crystal, space group, case, method, remark, result
protonolysis reaction MoOCl3I(g) + HI(g) → MoOCl2I2(g) + HCl(g), -, -, r²SCAN-D4//ωB97X-D3(BJ), the same calculation in ωB97M-V missed its lab check on activation energies, enthalpic barrier at 298 K from infinitely separated reactants along the singlet reaction path 37.0 kJ/mol
amorphous-phase GeSe2, -, "reaction Ge-Se + HF → Ge-F + H-Se of one molecule with one Ge-Se bond, at one 2.41 Å bond picked as typical, with the attacked Ge bonded to 4 Se, and the leaving Se to 2 Ge at an angle of 103° to the bond", r²SCAN+rVV10, a learned potential made the glass; includes a lasting rearrangement of the glass, zero-point correction ΔE_ZPE for the intact molecule adjacent to the bond before reaction (vs. isolated molecule and pristine glass) 0.05 eV; ZPE correction to the reaction energy (from the gas-phase molecule and pristine glass) 0.01 eV
amorphous HfO2 surface at a coverage of 6.7 F atoms per nm², -, "surface Hf atom (bonded to 7 O, and to F of the adsorbate; 3.8 Å below the adsorbate-free surface's top heavy atom) beside intact adsorbed BF3, coverage 0.84 per nm²", HSE06 ΔSCF on r²SCAN+rVV10 geometries, "its lab check passed, but had no case like this; one small patch, and a learned potential made the glass; the surface is metastable, as it has a lower form; its calibration, in a metal, may not carry over; less sure for a transition metal in a compound", "Hf 4f7/2 core-level binding energy (CLBE, from the surface's pre-adsorption vacuum level, aligned to one measured peak) 22.60 eV"
gaseous Al(SH)2, -, name: bis(sulfanyl)aluminium, binary-encounter-Bethe (BEB) theory on Hartree-Fock orbitals with an ωB97M-V threshold, this method missed its lab check, maximum total electron-impact ionization cross section 11.4 Å²
MoCp(CO)2(NO) adsorbed on Mo(321) precovered with 6.6 CO per nm², -, 1.67 nm² cell, rev-vdW-DF2, -, q_Bader(ads) -3.00 e; ΔΦ_ads -0.44 eV; maximum harmonic vibrational wavenumber of the adsorbate 3185 cm-1
perovskite BaZrO3:C (1 C_Zr per 8 f.u.), -, "stress-free, space group R3m, pseudocubic axes a ≤ b ≤ c, single domain at 0 K and fixed strain", r²SCAN+rVV10 with PBEsol's Born charges and ε∞, "this method missed its lab check; a very soft mode makes the permittivity uncertain along one axis; the cell is polar, so this may be a frozen ferroelectric's response; its symmetry isn't settled", average static dielectric constant 57.1; static κ along the a axis 57.1; static dielectric tensor component εbb 57.1; static dielectric tensor component εcc 57.1
reaction Pt(CH3)3(Cp)* → Pt(CH2)(CH3)2(Cp)* + H* on Pt(111), -, -, rev-vdW-DF2, this method missed its lab check, forward activation barrier from the adsorbed reactant 0.84 eV; ETS relative to the gas-phase reactant -0.44 eV
quartz (SiO2), P3_221, "Al_Si–Sn_Si pair, charge 0, spin 1/2, about C1 symmetry, nucleus: O with 1 Si at 1.61 Å and 1 Al at 1.71 Å, 2.52 Å from the atom with the most spin", r²SCAN on HSE06 geometries, "HSE06, which gave the structure, may spread the hole too far; in a test radical the isotropic part was over 25% off the all-electron value", isotropic ¹⁷O HFCC -32.4 MHz; ¹⁷O anisotropic hfi parameter (A∥ − a)/2 -35.9 MHz
ferroelectric LiTaO3, R3c, Fe_i, r2SCAN meta-GGA, -, minimum Fe–O interatomic distance in charge state +6 1.85 Å; minimum Fe–O interatomic distance in charge state 0 2.11 Å; minimum Fe–O interatomic distance in charge state -2 1.85 Å
Si(100)-(2×1) surface with all dimers doubly occupied by Br (one per dimer atom), -, "one impact of a neutral 25 eV Kr atom, incident along the normal, on a line that passes 0.93 Å from Br 2.1 Å above the top and 0.70 Å from Si at the top, slab at 0 K, depths below the host's highest atom, negative above it", r²SCAN molecular dynamics, "one trajectory, not a mean", r(projectile–nearest atom) at t = 69.5 fs 2.78 Å; r(projectile–nearest atom) at t = 106.9 fs 2.48 Å; r(projectile–nearest atom) at t = 190.9 fs 3.11 Å; r(projectile–nearest atom) at t = 307.9 fs 3.18 Å; r(projectile–nearest atom) at t = 373.9 fs 4.15 Å
Al2O3 film on the Al0.25Ga0.75N(0001) substrate, -, Ga atom (bonded to 3 N at 1.90 to 1.92 Å and 1 F at 1.98 Å; bonded to the added F; 1.2 Å into the Al0.25Ga0.75N from the interface at the Ga face (0001) of Al0.25Ga0.75N) at an O vacancy with added F (charge +1; 0.8 Å into the amorphous Al2O3 from the interface at the Ga face (0001) of Al0.25Ga0.75N) in a stack, HSE06 ΔSCF, atoms' shifts narrowly missed their lab check; one small model of the interface; the glass has partly ordered, Ga 2p binding energy shift with respect to the same atom without the defect 1.09 eV
surface reaction between Zn(C2H5)* and WOF4* giving Zn(C2H5)F* and WOF3* on tungsten (110), -, -, r²SCAN+rVV10//rev-vdW-DF2, this method puts whole depositions too far uphill; an adsorbate has partly split, reaction energy with each species adsorbed separately -0.60 eV
amorphous ternary oxide containing indium and gallium in a mole ratio of 3 to 1, -, "O atom (bonded to 3 In and 1 Ga; 3.14 Å from the defect) at interstitial H (charge -1; as a hydroxyl; nearest metals In at 2.3 Å, In at 2.4 Å, In at 2.7 Å, In at 2.9 Å and In at 2.9 Å)", r2SCAN meta-GGA, "not checked against measurements; a learned potential made the glass; metals trap two of the electrons, and in HSE06 such forms are almost never as stable as charge +1; without the cell's charged background, about 0.2 eV higher per unit of positive charge; with the core hole its sign may differ", "O 1s BE shift (initial state only) vs. mean O BE of the defect-free film -0.27 eV; O 1s BE shift (initial state only, same atom, defective minus pristine) -0.06 eV"
"Be-substituted GaAlAs2 (P-4m2, 6.25% of Ga atoms replaced, dopant density 6.8×10²⁰ cm⁻³)", -, "ordered alloy, periodic array of neutral dopants, at the undoped r2SCAN lattice, no spin-orbit coupling", TASK on r²SCAN geometries, not checked against measurements, free-hole density normalized to the dopant density (p/N_dop) 1
"barium-doped ZrO2 in the polar Pca2_1 phase, Ba on 6.25% of cation sites with compensating V_O on 3.12% of O sites", -, "(111) film at +2% biaxial strain, one quasi-random Zr30Ba2O62 cell, uniform polarization reversal with oxygen crossing the cation planes, through Pbcm", DFT (PBEsol), not checked against measurements; the polar phase is strongly distorted, "polarization reversal barrier 134.4 meV per formula unit; energy offset of the reversed-polarization state from the starting state, without dopant migration 8.2 meV per formula unit; Ps = ΔP/2 along the c axis 75.3 μC/cm²"
"In/La co-substituted AlN in the layered hexagonal phase, kept flat, with cation-site fractions of 8.33% and 8.33%, respectively", -, "stress-free, one quasi-random Al40In4La4N48 cell", r²SCAN+rVV10, the same calculation in HSE06 missed its lab check, calculated energy gap (counting any defect levels) 2.52 eV
"HCOOH(ads) → HCOO(ads) + H(ads) on Ru(0001) with 1.3 nm⁻² of preadsorbed 2,3-dimethylbutadiene", -, "1.59 nm² cell, dmbd: 2,3-dimethylbutadiene", harmonic transition-state theory on r²SCAN+rVV10//rev-vdW-DF2, the same calculation in rev-vdW-DF2 missed its lab check on clean surfaces' barriers, "log10 kf(200 °C) in s⁻¹ 12.5; log10 kf(300 °C) in s⁻¹ 12.6; log10 kf(400 °C) in s⁻¹ 12.7; 300 °C reverse rate constant per site at unit coverages, log10(k/s⁻¹) 1.1"
amorphous Ga-Zn oxide (Ga:Zn = 2:1), -, "O atom (bonded to 1 Ga and 2 Zn; 3.02 Å from the defect) at an O vacancy (charge 0; the missing O was bonded to 2 Ga and 1 Zn; nearest metals Ga at 1.4 Å, Zn at 1.7 Å, Ga at 1.8 Å, Zn at 3.3 Å and Ga at 3.5 Å)", LAK on r²SCAN geometries, such values missed their lab check; a learned potential made the glass, oxygen-17 quadrupolar coupling C_Q 4.71 MHz
hexagonal La2O3, P-3m1, "Al on La's site next to interstitial O, charge +1, spin 1/2, about C1 symmetry, nucleus: La with 8 O at 2.31 to 2.97 Å, 2.97 Å from the atom with the most spin", DD-PBE0 on HSE06 geometries, the isotropic part lacks core polarization, A_iso(¹³⁹La) -11.4 MHz; anisotropic ¹³⁹La hyperfine coupling constant b (A∥ = a + 2b) -1.78 MHz
aqueous reaction of water with the SiO2 model cluster Si(OSiH3)(OH)2-OSiH3 that breaks the Si–O bond, -, "4 further explicit waters, in pure water, associative path", PBE0-D3(BJ)/SMD//B3LYP-D4, this method missed its lab check, Gibbs energy of activation at 25 °C taken as the largest increase from the reactants or any preceding minimum 75.6 kJ/mol; log10 of the reaction rate per bond in 1/s from the Eyring equation for pure water at 25 °C -0.4
shorted metal-ferroelectric-metal structure of Pca2_1 Hf0.5Zr0.5O2(001) with O-terminated IrO2(100) as top and bottom electrodes, -, "8 cation planes thick, ordered alloy, rutile IrO2 strained to fit the film, abrupt single-domain model, polarization counted from cubic fluorite, with 1/2 O removed and 1/2 F added for each outermost cation at its top interface, polarized away from the top interface", LDA on r²SCAN+rVV10 geometries, not checked against measurements, "E⊥ in the film (normal to the film plane, negative if opposing P) -6.3 MV/cm"
hydroxylated monoclinic ZrO2(001) slab carrying 7.5 bridging OH groups per square nanometer, -, "band of the bend of OH bonded to two Zr (mixed with the symmetric Zr-O stretch of OH bonded to two Zr; antisymmetric Zr-O stretch of OH bonded to two Zr; the 4th highest in wavenumber of 4 such; one mode per cell) at the reacting site before the step O-H* + SiMe3(NMe2) → O-SiMe3* + HNMe2, 1.1 nm² cell", DFT (PBEsol), "not checked against measurements; less sure, as it couples to atoms that were held", "integrated IR absorption intensity per cell, polarised along the surface normal 0.5 km/mol"
PbTiO3 (perovskite), -, "(111) film at 0% biaxial strain, space group Cm, pseudocubic axes a ≤ b ≤ c", r²SCAN+rVV10, not checked against measurements, lattice parameter along the a axis 3.937 Å; cell length b 3.937 Å; c-axis length 4.053 Å; cell volume per formula unit 62.80 Å^3; mean angle subtended at a shared anion by adjacent octahedral cations 168.7 °; maximum lattice angle deviation from 90° 1.4 °
amorphous-phase GeSe, -, "reaction Ge-Ge + HCl → Ge-Cl + H-Ge of one molecule with one Ge-Ge bond, at one 2.47 Å bond picked as typical, with the attacked Ge bonded to 2 Se and 2 Ge, and the leaving Ge to 2 Se and 2 Ge at angles of 91°, 102° and 151° to the bond, at the transition state", r²SCAN+rVV10, a learned potential made the glass; the highest of 2 saddles; a higher saddle may lie on the way, Bader charge on the attacked Ge atom 0.59 e; AIM charge on the departing germanium atom 0.75 e; Bader charge q of the Cl from the incoming molecule -0.63 e; q_Bader(transferred H) -0.13 e